Computed values

Task: estimate the DFT (r2SCAN) result for O on Sb's site at the Sb core of the 30° Shockley partial in GaSb in F-43m (Burgers vector 1/6⟨112⟩, line along ⟨110⟩, glide plane (111), core structure: glide set, with its core atoms paired along the line, one defect per 17.3 Å of line).
Answer: distance from O to its nearest atom (at the core, charge -1) 1.97 Å, Löwdin charge of O (at the core, charge -1) -0.68 e, distance of its best site from the core's centre (charge -1) 1.3 Å and excess Voronoi volume of its best site in the clean core (charge -1) 8.0 %